PBEsol on rescaled r2SCAN geometries predicts that decohesion at a (111) layer of aluminum atoms substituting for copper in cubic copper (space group Fm-3m, No. 225) (1 Al per 2 primitive in-plane unit cells (planar density 9.04 × 10¹⁴ cm⁻²), electrically neutral cell, fracture plane between layers initially 2.06 Å apart) (remark: not checked against measurements) has a W_sep(with Al) − W_sep(pure) per Al atom for rigid cleavage of -0.26 eV, a rigid-block cohesive strength estimated at the separation of maximum traction in r2SCAN of 21.3 GPa and a peak traction change Δσ_max/σ_max,0 relative to the pure crystal (estimated at the r²SCAN peak opening) of -9.9 %.